Simulation summary

## V₈Au intermetallic [I4/mmm, tetragonal], (100) slab, 13.3 Å thick film
r2SCAN meta-GGA results
remark: doubtful: a missing or small moment may come from starting with too little spin, or none
density of states N(E) averaged over approximately EF ± 0.2 eV: 1.196 states/eV per atom